Computed values

| compound | symmetry | functional | compression modulus [GPa] |
|---|---|---|---|
| Mg15Hf16ZrN32 | #115 | r2SCAN | 213 |
| Ni2RuWRe2O12 | #65 | r2SCAN | 211 |
| Li4Mg2Mn2Sc3AlO12 | C2 | r²SCAN+U | 144 |
| Sc2CuAu | #225 | r2SCAN | 108 |